Computed values

When SnGa$_{2}$ZnN$_{4}$ (I-42m) is calculated with G0W0 with the Wannier-Mott model (from r2SCAN) (remark: with the binding by the Wannier-Mott model), the theoretical optical energy gap from BSE on top of G0W0 is 1.99 eV and the lowest direct exciton energy (G0W0+BSE) is 1.99 eV. When MgZnAl2Sb2Te2 (P21) is calculated with G0W0 with the Wannier-Mott model (from r2SCAN) (remark: with the binding by the Wannier-Mott model), the theoretical optical energy gap from BSE on top of G0W0 is 2.46 eV and the lowest direct exciton energy (G0W0+BSE) is 2.46 eV. When Be$_{6}$SiO$_{8}$ (Cmc2$_{1}$) is calculated with G0W0 with the Bethe-Salpeter equation (from r2SCAN), the theoretical optical energy gap from BSE on top of G0W0 is 9.42 eV, the lowest direct exciton energy (G0W0+BSE) is 9.42 eV and the theoretical excitonic binding energy entering the optical bandgap is 0.91 eV. When NbTiAuCaO$_{6}$ (R3) is calculated with G0W0 with the Bethe-Salpeter equation (from r2SCAN) (remark: estimated for the indirect exciton, with the direct one at 2.83 eV), the theoretical optical energy gap from BSE on top of G0W0 is 2.53 eV. When (Se2S2)(SO3F)2 (P-1) is calculated with G0W0 with the Bethe-Salpeter equation (from r2SCAN), the theoretical optical energy gap from BSE on top of G0W0 is 2.64 eV, the lowest direct exciton energy (G0W0+BSE) is 2.71 eV and the theoretical excitonic binding energy entering the optical bandgap is 0.92 eV. When B$_{4}$P$_{4}$H$_{16}$F$_{4}$ (Cm) is calculated with G0W0 with the Bethe-Salpeter equation (from r2SCAN), the theoretical optical energy gap from BSE on top of G0W0 is 7.00 eV, the lowest direct exciton energy (G0W0+BSE) is 7.03 eV and the theoretical excitonic binding energy entering the optical bandgap is 1.59 eV. When Ruddlesden-Popper dibarium stannate (I4/mmm) is calculated with G0W0 with the Bethe-Salpeter equation (from r2SCAN) (remark: estimated for the indirect exciton, with the direct one at 4.89 eV), the theoretical optical energy gap from BSE on top of G0W0 is 4.51 eV. We ran G0W0 with the Bethe-Salpeter equation (from r2SCAN) on BaBeC$_{2}$N$_{4}$ (Pnma) and found that its theoretical optical energy gap from BSE on top of G0W0 is 5.22 eV, its lowest direct exciton energy (G0W0+BSE) is 5.24 eV and its theoretical excitonic binding energy entering the optical bandgap is 1.05 eV.